## rearranged bare monoclinic ZrO2(001) after adsorption of 8.4 HF/nm², surface area of 1.07 nm² per cell
r²SCAN+rVV10 results
remark: a rebuilt layer, which a real surface needn't reach
mean QTAIM (Bader) atomic charge of added H bonded to 1 O: 0.63 e
r(H-O), average bond length for added H atoms bonded to 1 O: 0.969 Å

## 4H-SiC(0001), with one H on each top Si atom, after replacing 12.2 H per nm² by I, 0.98 nm² cell
r²SCAN+rVV10 results
remark: a rebuilt layer, which a real surface needn't reach; on the hexagonally stacked one of this polytype's two terraces
mean QTAIM (Bader) atomic charge of added I bonded to 1 Si: -0.48 e
r(I-Si), average bond length for added I atoms bonded to 1 Si: 2.569 Å